Hf8C3N2 [#12], He_i defect by DFT-r2SCAN (remark: in a cell of 13 atoms) => binding energy of one added He atom -2.62 eV, volume that one added He atom takes up 4.6 Å³